DFT results

When YNi$_2$B$_2$C (I4/mmm, no. 139) (+3% (110) biaxial strain) is calculated with MACE-MPA-0 (machine-learned potential), the energy relative to the unstrained cell is 20.67 meV/atom and the mean in-plane stress, positive in tension is 9.604 GPa.
When MnS$_2$ (Fd$\bar{3}$m, no. 227) (under uniaxial strain of -0.75% in the [111] direction) is calculated with MACE-MPA-0 (machine-learned potential), the energy relative to the unstrained cell is 0.246 meV/atom and the uniaxial stress, positive in tension is -0.563 GPa.
We ran MACE-MPA-0 (machine-learned potential) on Mg$_2$ZnO$_3$ (C2/m, no. 12) (+0.75% (001) biaxial strain) and found that its energy relative to the unstrained cell is 1.130 meV/atom and its mean in-plane stress, positive in tension is 2.435 GPa.
When PtSn$_4$ (Ccce, no. 68) (under uniaxial strain of +3% in the [001] direction) is calculated with PBEsol (remark: doubtful: the k-mesh, or the interpolation on it, may be too coarse), the energy relative to the unstrained cell is 7.090 meV/atom and the uniaxial stress, positive in tension is 3.343 GPa.
We ran PET-OMat-S (machine-learned potential) on Nb$_2$CN (P4/mmm, no. 123) (under uniaxial strain of +4.5% in the [100] direction) and found that its energy relative to the unstrained cell is 18.20 meV/atom and its uniaxial stress, positive in tension is 11.29 GPa.
When GeSi3O8 (C2) (+1% biaxial strain in the (001) plane) is calculated with MACE-MPA-0 (machine-learned potential), the energy relative to the unstrained cell is 0.555 meV/atom and the mean in-plane stress, positive in tension is 0.564 GPa.
When YGaAlN$_3$ (Cm, no. 8) (under uniaxial strain of -0.75% in the [001] direction) is calculated with PBE, the energy relative to the unstrained cell is 0.460 meV/atom and the uniaxial stress, positive in tension is -1.339 GPa.
When a sheet of HfSTe (in-plane strain: +2.25%, biaxial) is calculated with PET-MAD-S 1.6+D3(BJ) (machine-learned potential), the energy relative to the unstrained cell is 9.639 meV/atom and the mean in-plane stress, positive in tension is 1.690 N/m.
When MgZnO$_2$ (Pmc2$_1$, no. 26) ([100] axis strained by +1.6%, remaining dimensions unchanged) is calculated with r2SCAN, the energy relative to the unstrained cell is 1.827 meV/atom and the uniaxial stress, positive in tension is 3.237 GPa.
We ran PET-OMat-S (machine-learned potential) on Na4SeSO8 (F222) (-1.2% uniaxial strain along [100]) and found that its energy relative to the unstrained cell is 0.328 meV/atom and its uniaxial stress, positive in tension is -0.663 GPa.
When Ge$_3$Si$_3$N$_8$ (C2, no. 5) (-0.8% (001) biaxial strain) is calculated with SevenNet-0 (machine-learned potential), the energy relative to the unstrained cell is 1.951 meV/atom and the mean in-plane stress, positive in tension is -3.718 GPa.
We ran MACE-MPA-0 (machine-learned potential) on Hf$_3$V$_2$N$_5$ (R$\bar{3}$m, no. 166) (under uniaxial strain of +3% in the [0001] direction) and found that its energy relative to the unstrained cell is 6.855 meV/atom and its uniaxial stress, positive in tension is 6.689 GPa.
We ran GFN1-xTB (tight binding) on In$_5$PAs$_4$ (Cm, no. 8) (-3% (001) biaxial strain) and found that its energy relative to the unstrained cell is 9.840 meV/atom and its mean in-plane stress, positive in tension is -1.895 GPa.
When Ruddlesden–Popper Sr3Ti2O7 (I4/mmm) (-2.4% uniaxial strain along [110], other dimensions held) is calculated with rigid-ion Morse (force field), the energy relative to the unstrained cell is 6.433 meV/atom and the uniaxial stress, positive in tension is -6.761 GPa.
When cubic BaTiO$_3$ (under uniaxial strain of +4.5% in the [001] direction) is calculated with PBE, the energy relative to the unstrained cell is 16.00 meV/atom and the uniaxial stress, positive in tension is 8.165 GPa.
When awaruite (FeNi$_3$) (under uniaxial strain of +1.5% in the [001] direction) is calculated with SevenNet-0 (machine-learned potential), the energy relative to the unstrained cell is 0.729 meV/atom and the uniaxial stress, positive in tension is 1.461 GPa.
When TiWO$_5$ (Pmn2$_1$, no. 31) (sheared by +2.4% between the [100] and [001] axes) is calculated with PBEsol, the energy relative to the unstrained cell is 0.428 meV/atom and the shear stress is 0.438 GPa.
We ran PET-MAD-S 1.6+D3(BJ) (machine-learned potential) on zinc-blende GaSb (+2% (001) biaxial strain) and found that its energy relative to the unstrained cell is 5.388 meV/atom and its mean in-plane stress, positive in tension is 1.494 GPa.
We ran PET-MAD-S 1.6 (machine-learned potential) on Hf$_5$Nb$_3$C$_8$ (P4/mmm, no. 123) (ε$_{biax}$ = +1.5% in the (100) plane, all other strains zero) and found that its energy relative to the unstrained cell is 9.698 meV/atom and its mean in-plane stress, positive in tension is 8.357 GPa.
When Pb$_2$ZrSnO$_6$ (R3m, no. 160) (+1.6% (0001) biaxial strain) is calculated with MACE-MPA-0 (machine-learned potential), the energy relative to the unstrained cell is 5.784 meV/atom and the mean in-plane stress, positive in tension is 3.838 GPa.
When AgAlSeS (I2$_1$2$_1$2$_1$, no. 24) (ε$_{biax}$ = -3% in the (001) plane, all other strains zero) is calculated with PBE, the energy relative to the unstrained cell is 17.98 meV/atom and the mean in-plane stress, positive in tension is -4.356 GPa.
When TaNb$_3$As$_2$Bi$_2$ (Pmm2, no. 25) (under uniaxial strain of +3% in the [001] direction) is calculated with MACE-MPA-0 (machine-learned potential), the energy relative to the unstrained cell is 3.823 meV/atom and the uniaxial stress, positive in tension is 1.956 GPa.
When MgHgSe$_2$ (R3m, no. 160) (+0.8% (0001) biaxial strain) is calculated with PBE, the energy relative to the unstrained cell is 0.930 meV/atom and the mean in-plane stress, positive in tension is 0.652 GPa.
When CuGaW$_2$O$_8$ (P2, no. 3) (under uniaxial strain of -2% in the [100] direction) is calculated with PBE, the energy relative to the unstrained cell is 2.446 meV/atom and the uniaxial stress, positive in tension is -3.296 GPa.
When Na4SSe (P4/mmm) (+1% biaxial strain in the (001) plane) is calculated with LDA, the energy relative to the unstrained cell is 0.900 meV/atom and the mean in-plane stress, positive in tension is 0.601 GPa.
We ran MACE-MPA-0 (machine-learned potential) on BaPd$_2$PAs (P4/mmm, no. 123) (ε$_{biax}$ = +3% in the (001) plane, all other strains zero) and found that its energy relative to the unstrained cell is 15.10 meV/atom and its mean in-plane stress, positive in tension is 3.365 GPa.
We ran TPSS on Ti2NbGe6 (C222) (-2% biaxial strain in the (010) plane) (remark: doubtful) and found that its energy relative to the unstrained cell is 14.62 meV/atom.
When Ta2O5 (Cmmm) (+1.6% uniaxial strain along [010]) is calculated with PW91, the energy relative to the unstrained cell is 2.710 meV/atom and the uniaxial stress, positive in tension is 4.038 GPa.
When Pb$_2$BiTaO$_6$ (Amm2, no. 38) (ε$_{biax}$ = +3% in the (100) plane, all other strains zero) is calculated with PET-OMat-S (machine-learned potential), the energy relative to the unstrained cell is 7.767 meV/atom and the mean in-plane stress, positive in tension is 2.078 GPa.
When Ti$_2$Co$_3$Al$_3$ (P$\bar{4}$m2, no. 115) (+1.5% (001) biaxial strain) is calculated with EAM (force field) (remark: doubtful: it relaxed to a cell whose proportions differ from the given one's by over 8%), the energy relative to the unstrained cell is 2.227 meV/atom and the mean in-plane stress, positive in tension is 1.560 GPa.
When In$_4$GaP$_2$As$_3$ (R3m, no. 160) (+0.5% (11$\bar{2}$0) biaxial strain) is calculated with GFN1-xTB (tight binding), the energy relative to the unstrained cell is 0.356 meV/atom and the mean in-plane stress, positive in tension is 0.443 GPa.
When MoWO6 (P4mm) (+2.25% biaxial strain in the (001) plane) is calculated with PET-MAD-S 1.6 (machine-learned potential), the energy relative to the unstrained cell is 16.22 meV/atom and the mean in-plane stress, positive in tension is 8.217 GPa.